Within PBEsol on HSE06 geometries, a C-on-O substitution complexed with a Mg-on-Hf substitution in monoclinic hafnia in P2<sub>1</sub>/c (charge -1, spin 1/2, on the O site with 3 Hf at a mean 2.08 Å, about C1 symmetry, nucleus: Hf with 7 O at 2.03 to 2.23 Å, 3.08 Å from the atom with the most spin) (remark: this charge is never the stable one; the isotropic part lacks core polarization) is found to have an isotropic ¹⁷⁷Hf hyperfine coupling a of 36.4 MHz and an axial ¹⁷⁷Hf hyperfine coupling b (A∥ = a + 2b) of 2.09 MHz.